Calculated properties

r2SCAN meta-GGA run on Mg3Rh2Pd2Bi (P4/nmm), (001)-oriented surface (remark: on (001), S nearest to Bi, H to Rh) finished: r2SCAN H2S(g) dissociative chemisorption barrier = 0.72 eV, activation barrier E_a for H2S(ads) dissociation calculated with the r2SCAN functional = 0.86 eV, E_TS(H2S dissociation, r²SCAN) = 0.72 eV
r2SCAN meta-GGA run on Ni2Ge (P6_3/mmc), (0001)-oriented surface (remark: on (0001), with the saddle 0.64 eV below the gas) finished: r2SCAN H2S(g) dissociative chemisorption barrier = 0.00 eV